Crystal, System, Functional, Remark, Harmonic vibrational frequency [cm^-1]
Cl-covered Si(001)-2×1, "band of the symmetric Si-Cl stretch of Cl bonded to Si (mixed with the Ge-Si stretch of Si bonded to three Cl and Ge; one mode per cell) at the reacting site after the step SiCl2(g) + Cl* → SiCl3* (at a surface Ge atom next to Ge), 2.4 nm² cell", rev-vdW-DF2, the product may have lower forms, 489
"AlN(10-10), with one NH2 on each top Al and one H on each top N", "gain peak (mostly the N-H stretch of NH bonded to three Al) in the infrared difference spectrum (after less before, reacting groups only, field normal to the surface, 20 cm-1 line width) of the step N-H* + N-Hf(NH2)3* → (N)2Hf(NH2)2* + NH3 (earlier: HfCl4 binds at N-H and loses Cl as HCl, then NH3 replaces the grafted group's Cl with NH2, releasing HCl (three times)), 0.9 nm² cell", r2SCAN+rVV10, the product may have lower forms, 3356